Computed values

[r2SCAN meta-GGA] C substituting for Si close to the interface between SiO₂ and 4H-SiC(1-100), site bonded to 3 C + 1 O, 4H-SiC region, 0.3 Å from interface 2 (remark: one site in one model; shallow levels aren't counted; includes a wider rearrangement of the stack): stable charge state at the VBM of 4H-SiC = 2 e, stable charge state for E_F at the 4H-SiC conduction band minimum = 0.00 e